First-principles data

When Ta diffusion along the Σ5 (001) twist grain boundary in fcc Rh is calculated with PBEsol (remark: the same calculation in r2SCAN missed its lab check), the segregation energy relative to the most stable site in bulk Rh (negative = favourable) is -0.19 eV.